Computed values

We ran G0W0 with spin-orbit coupling on As2 Se1 Te2 in R3̄m and found that its calculated energy band gap is 0.53 eV. In the lab, As2 Se1 Te2 (amorphous) shows an optical gap of 0.83 eV (298 K, glass; edge at 15% transmission, 0.178 cm thick (absorption about 8 cm-1), optical transmission).
We ran r2SCAN on Na2 Nb1 O6 Ta1 in R3 and found that its ΔHf is -2.80 eV atom⁻¹.